{"compound": "La4K5Si4O16F", "space_group": "I-4", "method": "r2SCAN", "largest longitudinal piezoelectric stress constant [C/m²]": 0.04, "piezoelectric coefficient d33 maximized over crystal orientation [pC/N]": 0.7, "maximum shear piezoelectric coefficient d [pC/N]": 5.0, "absolute value of the hydrostatic piezoelectric charge coefficient [pC/N]": 0.0, "maximum g33 over all directions [mV m/N]": 6.8, "maximum k_t² [%]": 0.0}
{"compound": "Cu2AsO4Cl", "space_group": "P2_1/m", "system": "at a temperature of 300 K", "method": "r2SCAN", "median mean free path of heat-carrying phonons [nm]": 20, "median vg of heat-carrying phonons [km/s]": 2.5, "median lifetime of heat-carrying phonons [ps]": 7.4}